First-principles data

We ran HSE06 on CuGaTeS (Cc) and found that its clamped-ion dielectric permittivity ε(∞) is 8.19, its index of refraction is 2.86, its birefringence is 0.038, its normal-incidence reflectance below the band gap is 0.232 and its electronic polarizability is 15.2 Å³ per formula unit. We ran r²SCAN+rVV10 on KHCO3 (P21/c) and found that its average vibrational frequency of the potassium atoms is 137 cm-1, its average vibrational frequency of the hydrogen atoms is 1679 cm-1, its average vibrational frequency of the carbon atoms is 999 cm-1 and its average vibrational frequency of the oxygen atoms is 494 cm-1. We ran r²SCAN+rVV10 on ZnIn2TeSe3 (P1) (calculated at 300 K) and found that its phonon frequency below which 50% of the heat is carried for a grain size of 100 nm is 39 cm-1 and its phonon frequency below which 90% of the heat is carried for a grain size of 100 nm is 70 cm-1. When holes in vaterite-type YBO3 (C2/c) is calculated with r²SCAN with spin–orbit coupling, the thermopower at 600 K for a doping level of 1e+18 cm⁻³ is 797 μV/K, the thermopower at 600 K for a doping level of 1e+19 cm⁻³ is 598 μV/K, the thermopower at 600 K for a doping level of 1e+20 cm⁻³ is 400 μV/K and the thermopower at 600 K for a doping level of 1e+21 cm⁻³ is 202 μV/K. When Ag6TaVS8 (P-4m2) is calculated with r²SCAN+rVV10, the upper limit of the phonon spectrum is 407 cm-1, the maximum ωLO(Γ) is 406 cm-1, the first moment of the normalized phonon density of states is 191 cm-1, the Debye temperature θD from the average phonon frequency is 367 K, the widest phononic band gap is 61 cm-1 and the zero-point energy is 35.6 meV/atom. We ran r²SCAN+rVV10 and r²SCAN on CdBeTe2 (P-4m2) and found that its mean LO phonon frequency ωLO is 27 meV. When BaZnZr2N4 (Cmcm) is calculated with HSE06, the clamped-ion dielectric permittivity ε(∞) is 7.75, the index of refraction is 2.78, the birefringence is 0.165, the normal-incidence reflectance below the band gap is 0.222 and the electronic polarizability is 18.4 Å³ per formula unit. When LaMnF5 (C2/c) is calculated with r²SCAN+U, the mean force-constant self-term for La is 228 N/m, the mean force-constant self-term for Mn is 169 N/m and the mean force-constant self-term for F is 82 N/m.